First-principles data

Task: estimate the G0W0@r²SCAN (with r²SCAN's spin-orbit coupling added) result for scheelite-type LuVO4 in I41/a.
Answer: calculated G0W0+SOC direct band gap 4.52 eV and calculated energy difference between the lowest direct and fundamental quasiparticle gaps (G₀W₀ including spin–orbit coupling) 0.00 eV

Task: estimate the DD-r²SCANH with spin-orbit coupling result for Sn2HfO6 in Pbcn.
Answer: DD-r²SCANH Eg(min. direct) − Eg(fundamental) 0.00 eV